Calculated properties

[HSE06+SOC] CaCuScTe2Se (#63), holes: 900 K Seebeck coefficient when doped to 1e+18 carriers per cubic centimeter = 504 μV K⁻¹, 900 K Seebeck coefficient when doped to 1e+19 carriers per cubic centimeter = 388 μV K⁻¹, 900 K Seebeck coefficient when doped to 1e+20 carriers per cubic centimeter = 211 μV K⁻¹, 900 K Seebeck coefficient when doped to 1e+21 carriers per cubic centimeter = 77 μV K⁻¹